Computed values

We ran r2SCAN on Hf2VNi (P4/mmm) and found that its ΔE_f is -0.2 eV atom⁻¹.
We ran r2SCAN on Nb6MnSn (Pm-3) and found that its ΔE_f is -0.1 eV atom⁻¹.